According to PBE, the (11-20) surface of CoCu (P-6m2) (7.4 Å film) has a net magnetic moment of 0.81 μB per atom.